First-principles data

[r2SCAN + T-matrix and Boltzmann transport] wurtzite ZnO (space group P63mc), Au on Zn's site, charge -1, Au relaxed off the site, no free-carrier scattering, averaged over directions (remark: this method missed its lab check on dopants that give free carriers; the defect's scattering is probably a little low): lattice contribution to the thermal conductivity at room temperature with 1 × 10¹⁷ defects per cm³ = 47.9 W m-1 K-1, phonon heat conductivity for 1 × 10¹⁸ defects per cubic centimetre at room temperature = 46.8 W m-1 K-1, lattice thermal conductivity at room temperature for a defect concentration of 1 × 10¹⁹ cm⁻³ = 39.9 W m-1 K-1, lattice thermal conductivity at room temperature for a defect concentration of 1 × 10²⁰ cm⁻³ = 23.3 W m-1 K-1, phonon heat conductivity for 1 × 10²¹ defects per cubic centimeter at room temperature = 8.00 W m-1 K-1
[ωB97M-V//ωB97X-D3(BJ)] gaseous YFCl2, name: dichlorofluoroyttrium: E(cation//cation) − E(cation//neutral) = -1.11 eV, anion energy change on optimisation from the neutral molecule's geometry = -0.13 eV